{"compound": "HgCdTe2", "space_group": "Pmn21", "system": "(100) face, 9.2 Å thin film", "method": "PBE", "electron affinity χ [eV]": 3.95}